Simulation summary

According to r2SCAN, a Zn atom (bonded to 4 O; 3.51 Å from the defect) at an O vacancy holding two H (charge 0; as two H on metals; the missing O was bonded to 2 Ga and 1 Zn; nearest metals Ga at 1.8 Å, Ga at 1.9 Å, Zn at 2.4 Å, Zn at 2.6 Å and Ga at 3.4 Å) in gallium zinc oxide (amorphous, 1 Ga per 1 Zn) (remark: not checked against measurements; a learned potential made the glass; includes a lasting rearrangement of the glass; with the core hole its sign may differ) has an initial-state Zn 1s binding energy relative to the average for zinc in the defect-free film of -0.35 eV and an initial-state chemical shift of the Zn 1s XPS binding energy from the same atom's defect-free value of -0.32 eV.
According to RPBE ΔSCF on r²SCAN+rVV10 geometries, an N atom (in C10H24N3W; bonded to C and W) of the adsorbed product of the step W(NtBu)2(NMe2)2 → W(NtBu)2(NMe2)* + NMe2* on TiN(100) (clean surface) (adsorption density 0.86 nm⁻²) (remark: its lab check passed, but had no case like this; the product may have lower forms) has a binding energy of the N 1s photoemission line (zero at the Fermi level, calibrated using one measured line) of 397.42 eV and a ΔBE(N 1s) vs. the substrate peak of 0.20 eV.
According to HSE06, a nearest-neighbor Al_Si–F_C pair in 4H-SiC (P6_3mc) (4H host, Si-sublattice h site and C-sublattice k site, +1 charge state, spin-1/2, near-Cs symmetry) (remark: this charge is never the stable one) has a total aluminum spin population of 0.02 electrons, a total carbon spin population of 0.20 electrons, a total fluorine spin population of 0.12 electrons and a total silicon spin population of 0.65 electrons.
According to HSE06-D3(BJ)//r²SCAN+rVV10 with a ωB97M-V cluster correction, the etch step (*Ge)GeH3 + *Ge-H → *Ge + *Ge + GeH4(g) (GeH4 leaving, with a neighbour's H; once the site has reacted with 2 H2) on hydrogen-passivated Si0.5Ge0.5(100)-2×1 surface with a single H bonded to every dimer atom (1.22 nm² slab model) (remark: not checked against measurements; may include the relief of strain in an etched pit; one random arrangement of the alloy) has a reaction energy with the products still on the surface, before desorption of 1.45 eV.
At the optB88-vdW//rev-vdW-DF2 level, RuO(CH2CHCHCH2) adsorbed on Ru(10-15) precovered with 8.9 O per nm² (1.35 nm² cell) (remark: the same calculation in rev-vdW-DF2 missed its lab check on clean surfaces; the layer rearranges into a higher form than its reference, and a lower one may exist; the search may have missed a lower arrangement of the layer) shows an E_f (vs. Ru(s), CH4(g), H2O(g), H2(g)) of 3.97 eV.
According to harmonic transition-state theory on r²SCAN+rVV10//rev-vdW-DF2, loss of the cyclo-CCHCHCHCH ligand from Ir(cyclo-CCHCHCHCH)(CH2CHCHCH2)* to the Ir(111) surface, leaving Ir(CH2CHCHCH2)* (remark: the same calculation in rev-vdW-DF2 missed its lab check on barriers; an adsorbate's ring lies on the surface, and has nearly left its metal; the saddle has no imaginary mode on a rigid slab) has a lg(k_fwd/s⁻¹) at 200 °C of -0.5, a lg(k_fwd/s⁻¹) at 300 °C of 1.9 and a lg(k_fwd/s⁻¹) at 400 °C of 3.7.
At the DD-PBE0 on HSE06 geometries level, a nearest-neighbor La_Hf–W_Hf pair in HfZrO4 (Pc) (polar orthorhombic phase, Hf and Zr in alternate (001) planes, charge -2, spin 3/2, about C1 symmetry, nucleus: Zr with 7 O at 2.05 to 2.31 Å, 3.46 Å from the atom with the most spin) (remark: not checked against measurements) shows an e²qQ/h (⁹¹Zr) of -21.5 MHz.
According to ωB97M-V//ωB97X-D3(BJ), the reactant complex of the gas-phase protolysis Nb((CH3)3CN)(N(CH3)2)3 + CH3CH(CH3)OH → Nb(CH3CH(CH3)O)((CH3)3CN)(N(CH3)2)2 + HN(CH3)2 (singlet state) (remark: not checked against measurements) has an enthalpy minus the summed enthalpies of the isolated reactants, all at 298 K of -35.5 kJ/mol.
According to r²SCAN+rVV10, t-phase Hf0.5Zr0.5O2 (P42/nmc) with 18.8% Tb (cation-site basis) and 4.69% compensating O vacancies (O-site basis) (no applied stress, one SQS realization with cell contents Hf13Zr13Tb6O61) (remark: the tetragonal cell is distorted, and is tetragonal only on average; nearer to cubic than to tetragonal) has a mean Z* of Tb of 4.01 e, a mean Z* of Hf of 5.25 e, a mean Z* of Zr of 5.34 e and a mean Z* of O of -2.65 e.
At the rev-vdW-DF2 level, AlCl3* on Al-terminated θ-CuAl2(001) with 2.2 acac/nm² (1.83 nm² cell, acac: acetylacetonate) (remark: the surface itself rearranges; the layer rearranges into a lower form than its reference) shows a minimum Al-Al bond length between adsorbate and surface of 2.58 Å, a nearest surface Al distance from adsorbate Cl of 2.43 Å and a largest Al-Cl bond length inside the adsorbate of 2.34 Å.
At the LAK on r²SCAN geometries level, an In atom (bonded to 5 O; 2.71 Å from the defect) at interstitial H (charge -1; as a hydroxyl; nearest metals In at 2.4 Å, In at 2.5 Å, In at 2.7 Å, In at 2.9 Å and Ga at 3.2 Å) in amorphous multicomponent oxide with In, Ga and Zn cations in a mole ratio of 10:1:1 (remark: such values missed their lab check, which had only other elements; a learned potential made the glass; it may ionize in a larger cell; metals trap two of the electrons, and in HSE06 such forms are almost never as stable as charge +1; includes a lasting rearrangement of the glass) shows a ¹¹⁵In nuclear quadrupole coupling constant (C_Q) of 374 MHz.
According to ωB97M-V//r²SCAN+rVV10, the reaction Zr(HCOO)* + F* + HCOOH(g) → Zr(HCOO)2* + HF(g) at the added Zr atom (originally bonded to 6 F) on β-ZrF4(100) with one ZrF4 adunit (A = 1.54 nm² per surface cell) (remark: not checked against measurements) has a reaction energy of the ligand uptake step of -0.58 eV.